Calculated properties

| Compound | Space group | System | Functional | Average nearest-neighbor distance [Å] | Extent of the slab's atomic coordinates along the surface normal [Å] | Shortest nearest-neighbor distance [Å] |
|---|---|---|---|---|---|---|
| monoclinic VTiGeSi3 | C2 | (100) facet, 8.3 Å film | GGA-PBE | 2.489 | 6.530 | 2.434 |